Calculated properties

Calculations on CuBeAlO3 (R3m) with r2SCAN yield a calculated bandgap energy of 2.64 eV.
Calculations on ordered Cs₀.₅Li₀.₅BeI₂Br (P1, no. 1) with r2SCAN+rVV10 yield an atomic volume of 33.4 Å³/atom.